DFT (r2SCAN) gives zinc blende Ga0.75Sc0.25N with compensating vacancies on 4.17% of the cation sites and compensating vacancies on 4.17% of the N sites (stress-free, one quasi-random Ga34Sc12N46 cell) (remark: not checked against measurements) an energy referenced to the wurtzite polymorph of 81.1 meV per formula unit. r2SCAN+rVV10 predicts that NaCl-type AlN with Lu substituting 8.33% of the cations (stress-free, one quasi-random Al44Lu4N48 cell) (remark: this method missed its lab check) has an energy referenced to the wurtzite polymorph of 307.5 meV per formula unit. DFT (LDA) gives Gd-doped zinc-blende Al0.83Sc0.17N (12.5% of cations replaced) (stress-free, one quasi-random Al34Sc8Gd6N48 cell) (remark: not checked against measurements) an energy referenced to the wurtzite polymorph of 91.4 meV per formula unit. HSE06 on r2SCAN+rVV10 geometries gives Mg+Hf co-substituted GaN in the zinc blende structure (cation site fractions: Mg 4.17%, Hf 4.17%) (stress-free, one quasi-random Ga44Mg2Hf2N48 cell) (remark: not checked against measurements) an energy referenced to the wurtzite polymorph of 33.6 meV per formula unit. DFT-PBEsol gives NaCl-type Al0.83Sc0.17N with Ga substituting 50% of the cations (stress-free, one quasi-random Ga24Al16Sc8N48 cell) (remark: the same calculation in r2SCAN+rVV10 missed its lab check) an energy referenced to the wurtzite polymorph of 410.8 meV per formula unit. DFT-PBEsol predicts that La-doped zinc-blende AlN (8.33% of cations replaced) (stress-free, one quasi-random Al44La4N48 cell) (remark: not checked against measurements) has an energy referenced to the wurtzite polymorph of 87.9 meV per formula unit. r2SCAN+rVV10 predicts that Zn/Ta co-doped rocksalt GaN with 16.7% Zn and 8.33% Ta on the cation sites (stress-free, one quasi-random Ga36Zn8Ta4N48 cell) (remark: this method missed its lab check) has an energy referenced to the wurtzite polymorph of 678.1 meV per formula unit. DFT (r2SCAN) gives Ca+Nb co-substituted GaN in the zinc blende structure (cation site fractions: Ca 4.17%, Nb 2.08%) (stress-free, one quasi-random Ga45Ca2NbN48 cell) (remark: not checked against measurements) an energy referenced to the wurtzite polymorph of 31.3 meV per formula unit.